DFT results

compound	space group	functional	electron-phonon mass enhancement parameter λ	electronic mean free path at T = 300 K [nm]
Mo6GaSb	Pm-3	r2SCAN	0.426	6.506